DFT results

DFT-r2SCAN run on mercury rhodium fluoride Hg2RhF8 [P-1, No. 2] finished: site moments (Rh) = 0.57 μB